{"formula": "B1 MgO", "case": "Na-for-Mg substitution paired with a Na-for-Mg substitution, charge 0, spin 1, about D2h symmetry, nucleus: O with 4 Mg at 2.05 to 2.19 Å and 2 Na at 2.30 Å, with the most spin, mean of 2 alike", "xc": "r2SCAN on HSE06 geometries", "remark": "HSE06, which gave the structure, may spread the hole too far", "C_Q(¹⁷O) [MHz]": -9.47, "net spin within the atom's Voronoi cell [electrons]": 0.509}
{"formula": "theta-Al2O3", "case": "N-for-O substitution paired with a N-for-O substitution, charge -1, spin 1/2, on the O site with 3 Al at a mean 1.79 Å and the O site with 3 Al at a mean 1.79 Å, about C2h symmetry, nucleus: O with 3 Al at 1.74 to 1.87 Å, 2.94 Å from the atom with the most spin, mean of 4 alike", "xc": "r2SCAN on HSE06 geometries", "remark": "this charge is never the stable one", "C_Q(¹⁷O) [MHz]": 3.76, "net spin within the atom's Voronoi cell [electrons]": -0.001}
{"formula": "α-quartz SiO2", "case": "C-for-O substitution paired with interstitial K, charge 0, spin 1/2, about C1 symmetry, nucleus: O with 2 Si at 1.61 to 1.62 Å, 2.79 Å from the atom with the most spin", "xc": "r2SCAN on HSE06 geometries", "C_Q(¹⁷O) [MHz]": -5.04, "net spin within the atom's Voronoi cell [electrons]": 0.027}
{"formula": "rutile TiO2", "case": "Pt-for-Ti substitution, charge +2, spin 1, about C1 symmetry, nucleus: O with 3 Ti at 1.92 to 1.99 Å, 2.77 Å from the atom with the most spin, mean of 2 alike", "xc": "DD-PBE0 on HSE06 geometries", "remark": "the sign means little, as η is near 1", "C_Q(¹⁷O) [MHz]": 1.23}
{"formula": "monoclinic HfO2", "sg": "P21/c", "case": "Nb-for-Hf substitution paired with interstitial F, charge -1, spin 1/2, about C1 symmetry, nucleus: O with 3 Hf at 2.16 to 2.28 Å and 1 Nb at 2.18 Å, 2.18 Å from the atom with the most spin", "xc": "r2SCAN on HSE06 geometries", "C_Q(¹⁷O) [MHz]": -0.89, "net spin within the atom's Voronoi cell [electrons]": 0.037}
{"formula": "baddeleyite (ZrO2)", "case": "La-for-Zr substitution paired with an Y-for-Zr substitution, charge -1, spin 1/2, about C1 symmetry, nucleus: O with 1 Zr at 2.08 Å, 1 O at 2.14 Å, 1 Y at 2.17 Å and 1 La at 2.31 Å, with the most spin", "xc": "r2SCAN on HSE06 geometries", "remark": "this charge is never the stable one", "C_Q(¹⁷O) [MHz]": -8.59, "net spin within the atom's Voronoi cell [electrons]": 0.502}
{"formula": "β-Ga2O3", "sg": "C2/m", "case": "Pd-for-Ga substitution, charge 0, spin 1/2, on the Ga site with 6 O at a mean 2.00 Å, about C1 symmetry, nucleus: O with 2 Ga at 1.83 to 1.84 Å and 1 Pd at 2.00 Å, 2.0 Å from the atom with the most spin", "xc": "r2SCAN on HSE06 geometries", "C_Q(¹⁷O) [MHz]": 8.09, "net spin within the atom's Voronoi cell [electrons]": 0.004}
{"formula": "c-In2O3", "case": "Ge-for-In substitution paired with a Zn-for-In substitution, charge +1, spin 1/2, on the In site with 6 O at a mean 2.18 Å and the In site with 6 O at a mean 2.19 Å, about C1 symmetry, nucleus: O with 1 Zn at 2.04 Å and 3 In at 2.24 to 2.27 Å, 2.61 Å from the atom with the most spin", "xc": "r2SCAN on HSE06 geometries", "remark": "a lower, rearranged state exists", "C_Q(¹⁷O) [MHz]": -3.95, "net spin within the atom's Voronoi cell [electrons]": 0.225}
{"formula": "hexagonal La2O3", "sg": "P-3m1", "case": "Ti on La's site, charge 0, spin 1/2, about Cs symmetry, nucleus: O with 5 La at 2.45 to 2.80 Å, 3.35 Å from the atom with the most spin", "xc": "r2SCAN on HSE06 geometries", "C_Q(¹⁷O) [MHz]": 0.75, "net spin within the atom's Voronoi cell [electrons]": 0.002}